hybrid DFT (HSE06) run on (100)-oriented tetragonal La2Pd2Sn surface (P4/mbm, #127), 11.7 Å film finished: near-Fermi-level density of states (DOS, window half-width ≈ 0.2 eV) = 0.435 states/eV per atom
r2SCAN+SOC run on CaIrGaAl (R3m), (11-20) surface, 4.3 Å film finished: near-Fermi-level density of states (DOS, window half-width ≈ 0.2 eV) = 0.520 states/eV per atom
DFT (PBEsol) run on tetragonal Ir3RhIn4 (I4/mmm, #139) finished: near-Fermi-level density of states (DOS, window half-width ≈ 0.2 eV) = 0.512 states/eV per atom
SCAN+rVV10 run on (001)-oriented monoclinic Ba2InTe4 surface (P21/m, #11), 9.3 Å film finished: near-Fermi-level density of states (DOS, window half-width ≈ 0.2 eV) = 0.071 states/eV per atom
hybrid DFT (HSE06) run on PtAg (R-3m), (10-11) surface, 4.8 Å film finished: near-Fermi-level density of states (DOS, window half-width ≈ 0.2 eV) = 0.603 states/eV per atom
r2SCAN+rVV10 run on Ti2CrCN2 (Immm), (001) surface, 13.3 Å film finished: near-Fermi-level density of states (DOS, window half-width ≈ 0.2 eV) = 0.297 states/eV per atom, spin polarization P close to the Fermi level = 0.17 %, maximum spin magnetic moment on a single atom = 2.318 Bohr magnetons
mBEEF run on (110)-oriented monoclinic Sc4FeGa surface (C2/c, #15), 12.5 Å film finished: near-Fermi-level density of states (DOS, window half-width ≈ 0.2 eV) = 1.026 states/eV per atom
DFT (r2SCAN) run on (10-11)-oriented rhombohedral HfTi6Sn4 surface (R-3m, #166), 4.8 Å film finished: near-Fermi-level density of states (DOS, window half-width ≈ 0.2 eV) = 0.772 states/eV per atom
DFT (PBEsol) run on (100)-oriented orthorhombic MnCr2TaO8 surface (Cmmm, #65), 9.5 Å film (remark: not the ground state) finished: near-Fermi-level density of states (DOS, window half-width ≈ 0.2 eV) = 0.399 states/eV per atom, spin polarization P close to the Fermi level = 96.28 %, maximum spin magnetic moment on a single atom = 3.288 Bohr magnetons
DFT (PBEsol) run on rhombohedral AlBiS2 (R-3m, #166) finished: near-Fermi-level density of states (DOS, window half-width ≈ 0.2 eV) = 0.114 states/eV per atom
DFT (r2SCAN) run on Ti6PtGe2 (P-62m) finished: near-Fermi-level density of states (DOS, window half-width ≈ 0.2 eV) = 0.859 states/eV per atom
r2SCAN+SOC run on TaCo (Cmcm), (110) surface, 4.2 Å film finished: near-Fermi-level density of states (DOS, window half-width ≈ 0.2 eV) = 0.951 states/eV per atom
r2SCAN+SOC run on (11-20)-oriented hexagonal CaYRh4Sn2 surface (P-6m2, #187), 6.7 Å film finished: near-Fermi-level density of states (DOS, window half-width ≈ 0.2 eV) = 0.563 states/eV per atom
DFT (PBEsol) run on (001)-oriented monoclinic In2Te surface (C2/m, #12), 18.5 Å film finished: near-Fermi-level density of states (DOS, window half-width ≈ 0.2 eV) = 0.319 states/eV per atom
r2SCAN+D3(BJ) run on tetragonal HfTaSe (P4/nmm, #129) finished: near-Fermi-level density of states (DOS, window half-width ≈ 0.2 eV) = 0.563 states/eV per atom
r2SCAN+D3(BJ) run on BiTeSe4 (P-1), sheet, 2 layers (remark: doubtful: the cells may differ in a second way, such as a distortion that only some of them made, so their differences needn't come from the stated change) finished: near-Fermi-level density of states (DOS, window half-width ≈ 0.2 eV) = 0.455 states/eV per atom
hybrid DFT (HSE06) run on (11-20)-oriented hexagonal Pd2AsTe surface (P-6m2, #187), 4.0 Å film (remark: doubtful) finished: near-Fermi-level density of states (DOS, window half-width ≈ 0.2 eV) = 0.582 states/eV per atom
r2SCAN+SOC run on (010)-oriented orthorhombic HfTi3Ga2 surface (Pmc21, #26), 8.3 Å film finished: near-Fermi-level density of states (DOS, window half-width ≈ 0.2 eV) = 1.444 states/eV per atom
DFT (PBEsol) run on MnRh2Sb (I4/mmm), (100) surface, 4.1 Å film finished: near-Fermi-level density of states (DOS, window half-width ≈ 0.2 eV) = 0.712 states/eV per atom, spin polarization P close to the Fermi level = 10.36 %, maximum spin magnetic moment on a single atom = 4.061 Bohr magnetons
DFT (PBEsol) run on tetragonal WMoCr (P4/nmm, #129) finished: near-Fermi-level density of states (DOS, window half-width ≈ 0.2 eV) = 0.638 states/eV per atom, shear modulus (VRH average) = 122.3 GPa, Young's modulus (Voigt–Reuss–Hill average) = 321.6 GPa, elastic modulus C11 = 498.6 GPa, elastic modulus C12 = 171.9 GPa, elastic modulus C13 = 191.4 GPa
DFT (PBEsol) run on TaWO4, (100)-oriented film, about 8 Å thick ({001} on the underlying tetragonal axes), with Nb for the outermost Ta (remark: doubtful: the cells may differ in a second way, such as a distortion that only some of them made, so their differences needn't come from the stated change) finished: near-Fermi-level density of states (DOS, window half-width ≈ 0.2 eV) = 0.304 states/eV per atom
DFT-LDA run on monoclinic ScTeSe4 (C2/m, #12) finished: near-Fermi-level density of states (DOS, window half-width ≈ 0.2 eV) = 0.586 states/eV per atom
DFT (r2SCAN) run on (010)-oriented orthorhombic FeCo6Ga5 surface (Cmmm, #65), 18.1 Å film finished: near-Fermi-level density of states (DOS, window half-width ≈ 0.2 eV) = 0.489 states/eV per atom, spin polarization P close to the Fermi level = 5.23 %, maximum spin magnetic moment on a single atom = 3.028 Bohr magnetons
DFT-LDA run on Mo (Pm-3n) finished: near-Fermi-level density of states (DOS, window half-width ≈ 0.2 eV) = 0.586 states/eV per atom